DFT results

* RbLiTeF6 in P312: PBEsol+D3 bulk modulus 32 GPa